## zinc-blende hafnium(IV) carbide, uniaxial [111] strain of +1.2%
rev-vdW-DF2 results
V/N: 15.6 A^3/atom

## Mg2SnGeO6 in R3
RPBE results
m_e*: 0.30 m_e